DFT results

formula & symmetry & system & functional & result \\
\hline
RbFrS & No. 166 & (0001) facet & r2SCAN+rVV10 & ionisation potential from a semi-local functional 2.59 eV; semi-local DFT electron affinity (EA) 0.71 eV \\
AgCs$_{2}$I$_{3}$ & No. 62 & - & r2SCAN+rVV10 & ΔH$_{f}$ -1.30 eV per atom \\
Na$_{6}$O$_{9}$S$_{2}$ & No. 225 & - & r2SCAN meta-GGA & total magnetic moment per atom 0.00 μB per atom \\
MoTiZr$_{2}$Si$_{2}$ & No. 115 & - & r2SCAN meta-GGA & modulus of elasticity in shear 65 GPa; Young's modulus (Y) 172 GPa \\